DFT results

Task: estimate the hybrid DFT (HSE06) result for Y–Ge co-doped polar o-phase ZrO$_{2}$ (Pca2_1) with Y on 6.25% and Ge on 3.12% of cation sites, compensated by vacancies on 1.56% of O sites (at zero stress, single quasirandom Zr$_{29}$Y$_{2}$GeO$_{63}$ supercell without domain walls, tensor axes: 1 long axis, 3 along P (P = 0 in fluorite)) (remark: not checked against measurements).
Answer: elastic stiffness coefficient c11 (Voigt notation) 309 GPa, elastic stiffness coefficient c22 (Voigt notation) 386 GPa, elastic stiffness coefficient c33 (Voigt notation) 389 GPa, elastic stiffness coefficient c23 (Voigt notation) 128 GPa, elastic stiffness coefficient c13 (Voigt notation) 99 GPa and elastic stiffness coefficient c12 (Voigt notation) 124 GPa

Task: estimate the r2SCAN-D4//ωB97X-D3(BJ) result for the gas-phase dissociative ionization e⁻ + BMe2(NH3) → BMe(NH3) + CH3⁺ + 2 e⁻ (remark: not checked against measurements).
Answer: thermodynamic threshold energy at 0 K 13.94 eV

Q: What does hybrid DFT (HSE06) give for cobalt on the zinc site (Co$_\text{Zn}$) in zinc oxide (ZnO) (charge +1, spin 2, about Cs symmetry, nucleus: O with 1 Co at 1.89 Å and 3 Zn at 2.02 to 2.03 Å, 1.89 Å from the atom with the most spin, mean of 3 alike)?
A: The smallest-magnitude principal value of the ¹⁷O hyperfine tensor is -8.81 MHz, the oxygen-17 hyperfine interaction tensor eigenvalue with the middle absolute value is -13.4 MHz, the ¹⁷O HFC principal value A$_{ii}$ (greatest in magnitude) is -22.2 MHz and the core contribution to the ¹⁷O Fermi contact term is 6.63 MHz.

Q: What does DFT (r2SCAN) give for B segregated interstitially to the Σ9 (114)[1$\bar{1}$0] STGB in bcc Mo (GB coverage: 1 B/(0.21 nm²), loading: tension along the GB normal, T: 0 K, lateral lattice: fixed, bicrystal: 36 sites, min. width: 4.5 Å, GB spacing: 14 Å) (remark: not checked against measurements)?
A: The relative change in ideal tensile strength σ$_{max}$ from the clean-boundary value is 47.5 %.

Task: estimate the B2GP-PLYP-D3(BJ)//ωB97X-D3(BJ) result for the gas-phase dissociative electron attachment e⁻ + SiMe2(nBu) → SiMe2 + nBu⁻ (remark: not checked against measurements).
Answer: thermodynamic threshold energy at 0 K 2.67 eV

Task: estimate the DFT (r2SCAN) result for an O atom (bonded to 2 Ga and 1 Zn; 3.17 Å from the defect) at interstitial H (charge -1; as H on metal; nearest metals Ga at 1.7 Å, Ga at 1.8 Å, Ga at 2.5 Å, In at 2.8 Å and Ga at 3.2 Å) in a-InGaZnO$_{4}$ (cooling rate 270 K/ps) (remark: such values missed their lab check; a learned potential made the glass; usually not the lowest form at this charge; includes a lasting rearrangement of the glass; the sign means little, as η is near 1).
Answer: ¹⁷O QCC (C_Q) -4.37 MHz and quadrupolar asymmetry parameter η$_{Q}$ 0.98

Task: estimate the B2GP-PLYP-D3(BJ)//ωB97X-D3(BJ) result for the gas-phase ion-pair formation e⁻ + Ru(PhEt)(cod) → Ru(PhEt)⁻ + cod⁺ + e⁻ (PhEt: ethylbenzene, cod: 1,5-cyclooctadiene) (remark: not checked against measurements).
Answer: thermodynamic threshold energy at 0 K 12.29 eV

Q: What does DD-r2SCAN give for the carbon–zinc complex (C$_\text{Si}$–Zn$_\text{Si}$) in Si (spin-polarized, total moment 2 μB at charge state 0 and 1 μB at charge state -1) (remark: the spin is unsure; such values missed their lab check)?
A: The Franck–Condon relaxation energy in charge state 0 after a vertical transition from charge state -1 is 0.12 eV, the S (q = 0, from the q = -1 geometry) is 5.3, the effective phonon energy at charge 0, 0/-1 configuration coordinate is 23 meV, the Franck–Condon relaxation energy in charge state -1 after a vertical transition from charge state 0 is 0.15 eV, the S (q = -1, from the q = 0 geometry) is 5.8 and the effective phonon energy at charge -1, 0/-1 configuration coordinate is 26 meV.

Task: estimate the RPBE result for Rh substituting for Al at the Σ3 (111)[1-10] symmetric tilt grain boundary in CsCl-type RhAl (one antisite atom per 0.61 nm²) (remark: not checked against measurements; the fracture surfaces are metastable).
Answer: ΔW$_{sep}$ per antisite atom (Rice-Wang, negative for embrittlement), antisite atom at its as-cleaved position 0.14 eV

Q: What does hybrid DFT (HSE06) give for oxygen vacancy (V_O) in amorphous indium gallium oxide with In:Ga = 1:2 (remark: a learned potential made the glass; not checked against measurements; the RPA puts such levels lower in energy; some of its traps are shallow in r2SCAN, and may ionise in a larger cell)?
A: The σ of ε(+2/0) over sites is 0.48 eV, the transition energy E(+2/0), standard deviation over sites, after any downhill jump in each charge state is 0.40 eV and the standard deviation over sites of the +2/0 transition level, both charges at one site is 0.41 eV.

Task: estimate the PBEsol + harmonic transition-state theory on rescaled r2SCAN geometries and vibrations result for O migration by the interstitial mechanism in TiN (Fm-3m) (remark: not checked against measurements; most of the impurity would be trapped at vacancies, so a measured diffusivity would be lower).
Answer: common logarithm of the diffusion constant in m² s⁻¹ at 100 °C -21.3, common logarithm of the diffusion constant in m² s⁻¹ at 400 °C -14.6, common logarithm of the diffusion constant in m² s⁻¹ at 800 °C -11.4, diffusion E$_{a}$ (local Arrhenius slope, 400 °C) 1.13 eV and log₁₀[D₀/(m² s⁻¹)] at 400 °C -6.1

Q: What does r2SCAN+rVV10 give for wurtzite AlN with In on 8.33% of the cation sites ((0001) film at -2% biaxial strain, one quasi-random Al44In4N48 cell, single domain) (remark: this method missed its lab check)?
A: The out-of-plane d$_{33}$,f of a substrate-clamped film is 2.61 pm/V.